First-principles data

With HSE06 on r2SCAN geometries, we obtain for Si-doped AlAs (F-43m, 6.8×10²⁰ cm⁻³, 3.12% of Al sites substituted) (periodic array of neutral dopants, at the undoped r2SCAN lattice, no spin-orbit coupling) (remark: this method missed its lab check) a theoretical change in the band gap (undoped host with as many electrons in jellium) of -0.037 eV, an optical effective mass (undoped host with as many electrons in jellium) of 0.393 m_e and a unscreened plasma energy (undoped host with as many electrons in jellium) of 1.55 eV.
With r2SCAN, we obtain for GaP (F-43m) with Ge on 3.12% of the P sites (7.7×10²⁰ cm⁻³) (periodic array of neutral dopants, at the undoped r2SCAN lattice, no spin-orbit coupling) (remark: the same calculation in HSE06 missed its lab check) a theoretical change in the band gap (undoped host with as many holes in jellium) of 0.024 eV, an optical effective mass (undoped host with as many holes in jellium) of 0.458 m_e and a unscreened plasma energy (undoped host with as many holes in jellium) of 1.52 eV.
With LAK on r2SCAN geometries, we obtain for InN (space group P63mc) with 1.39% Si occupancy of the In sites (4.5×10²⁰ Si atoms per cm³) (periodic array of neutral dopants, at the undoped r2SCAN lattice, no spin-orbit coupling) (remark: the same calculation in HSE06 missed its lab check) a theoretical change in the band gap (undoped host with as many electrons in jellium) of -0.009 eV, a rise of the absorption edge (undoped host with as many electrons in jellium) of 1.274 eV, an optical effective mass (undoped host with as many electrons in jellium) of 0.325 m_e and a unscreened plasma energy (undoped host with as many electrons in jellium) of 1.37 eV.
Calculations on Se-doped BP (F-43m, 3.12% of P sites substituted, 1.3×10²¹ cm⁻³) (periodic array of neutral dopants, at the undoped r2SCAN lattice, no spin-orbit coupling) with HSE06 on r2SCAN geometries (remark: this method missed its lab check) yield a theoretical change in the band gap (undoped host with as many electrons in jellium) of -0.033 eV, an optical effective mass (undoped host with as many electrons in jellium) of 0.407 m_e and a unscreened plasma energy (undoped host with as many electrons in jellium) of 2.13 eV.
Calculations on InAlP₂ in the P-4m2 structure with 6.25% substitution of In by Zn (6.8×10²⁰ cm⁻³) (ordered alloy, periodic array of neutral dopants, at the undoped r2SCAN lattice, no spin-orbit coupling) with LAK on r2SCAN geometries (remark: the same calculation in HSE06 missed its lab check) yield a theoretical change in the band gap (undoped host with as many holes in jellium) of 0.024 eV, an optical effective mass (undoped host with as many holes in jellium) of 0.705 m_e and a unscreened plasma energy (undoped host with as many holes in jellium) of 1.15 eV.
With r2SCAN, we obtain for monoclinic Ga₂O₃ (β phase, C2/m) with a substitutional P density of 6.3×10²⁰/cm³ (1.67% of the Ga lattice sites) (periodic array of neutral dopants, site beside 4 O, at the undoped r2SCAN lattice, site symmetry m, no spin-orbit coupling) (remark: the same calculation in HSE06 missed its lab check) a theoretical change in the band gap (undoped host with as many electrons in jellium) of -0.016 eV, a rise of the absorption edge (undoped host with as many electrons in jellium) of 1.210 eV, an optical effective mass (undoped host with as many electrons in jellium) of 0.456 m_e and a unscreened plasma energy (undoped host with as many electrons in jellium) of 1.96 eV.
Calculations on Be-doped AlSb (F-43m, 2.7×10²⁰ cm⁻³, 1.56% of Al sites substituted) (periodic array of neutral dopants, at the undoped r2SCAN+rVV10 lattice, no spin-orbit coupling) with TASK on r2SCAN geometries (remark: the same calculation in HSE06 missed its lab check) yield a theoretical change in the band gap (undoped host with as many holes in jellium) of 0.010 eV, an optical effective mass (undoped host with as many holes in jellium) of 0.395 m_e and a unscreened plasma energy (undoped host with as many holes in jellium) of 0.967 eV.
With TASK on r2SCAN+rVV10 geometries, we obtain for 2H-stacked MoTe₂ (P63/mmc) in which tantalum substitutes for 2% of the molybdenum atoms (impurity density 2.6×10²⁰ cm⁻³) (bulk layered crystal, periodic array of neutral dopants, at the undoped r2SCAN+rVV10 lattice, no spin-orbit coupling) (remark: the same calculation in HSE06 missed its lab check) a theoretical change in the band gap (undoped host with as many holes in jellium) of 0.002 eV.
With LAK on r2SCAN+rVV10 geometries, we obtain for 2H-stacked MoTe₂ (P63/mmc) in which antimony substitutes for 2.08% of the tellurium atoms (impurity density 5.4×10²⁰ cm⁻³) (bulk layered crystal, periodic array of neutral dopants, at the undoped r2SCAN+rVV10 lattice, no spin-orbit coupling) (remark: the same calculation in HSE06 missed its lab check) a theoretical change in the band gap (undoped host with as many holes in jellium) of -0.001 eV.
Calculations on InGaZnO4 (R3m) with Ta on 11.1% of the Zn sites (1.4×10²¹ cm⁻³) (crystal with Ga and Zn in separate layers, periodic array of neutral dopants, at the undoped r2SCAN lattice, site symmetry m, no spin-orbit coupling) with LAK on r2SCAN geometries (remark: the same calculation in HSE06 missed its lab check; another form is close in energy, and other methods may prefer it) yield a theoretical change in the band gap (undoped host with as many electrons in jellium) of 0.043 eV, a rise of the absorption edge (undoped host with as many electrons in jellium) of 1.903 eV, an optical effective mass (undoped host with as many electrons in jellium) of 0.622 m_e and a unscreened plasma energy (undoped host with as many electrons in jellium) of 2.46 eV.
Calculations on α-Ga₂O₃ (R-3c) containing 2.6×10²¹ cm⁻³ substitutional Cl on O sites (4.17% site fraction) (periodic array of neutral dopants, at the undoped r2SCAN lattice, no spin-orbit coupling) with LAK on r2SCAN geometries (remark: the same calculation in HSE06 missed its lab check) yield a theoretical change in the band gap (undoped host with as many electrons in jellium) of -0.030 eV, an optical effective mass (undoped host with as many electrons in jellium) of 0.532 m_e and a unscreened plasma energy (undoped host with as many electrons in jellium) of 2.59 eV.
Calculations on Si3Ge (P-4m2) with Tl on 3.12% of the Ge sites (3.8×10²⁰ cm⁻³) (ordered alloy, periodic array of neutral dopants, at the undoped r2SCAN lattice, no spin-orbit coupling) with TASK on r2SCAN geometries (remark: the same calculation in HSE06 missed its lab check) yield a theoretical change in the band gap (undoped host with as many holes in jellium) of 0.008 eV, an optical effective mass (undoped host with as many holes in jellium) of 0.295 m_e and a unscreened plasma energy (undoped host with as many holes in jellium) of 1.33 eV.